Calculated properties

According to HSE06, Sc2RuBi3O9 (P-3m1) (lattice fixed to that of Bi3RuFe2O9) has a total magnetic moment per atom of 0.08 Bohr magnetons per atom.
According to r²SCAN, Co2Ni2AgAl5 (P2/m) (on the lattice of Co2Ni2CuAl5) has a total magnetic moment per atom of 0.15 Bohr magnetons per atom.
According to GGA-PBEsol, ZrVCrN3 (P3m1) ((0001) plane strained biaxially by +1.5%, remaining dimensions unchanged) has a total magnetic moment per atom of 0.39 Bohr magnetons per atom.
At the PBEsol+SOC level, Cu2PtMn (P4/mmm) (under an applied pressure of 7.5 GPa) shows a total magnetic moment per atom of 1.12 Bohr magnetons per atom.
According to LDA, Mo2IrO6 (P-3m1) (remark: not the ground state) has a total magnetic moment per atom of 0.39 Bohr magnetons per atom.
At the vdW-DF level, RuTi3 (Fm-3m) shows a total magnetic moment per atom of 0.57 Bohr magnetons per atom.
At the MS2 level, TiRhCoCu (Pmmm) shows a total magnetic moment per atom of 0.21 Bohr magnetons per atom.
According to HSE12s, NpIr2 (Fd-3m) has a total magnetic moment per atom of 1.30 Bohr magnetons per atom.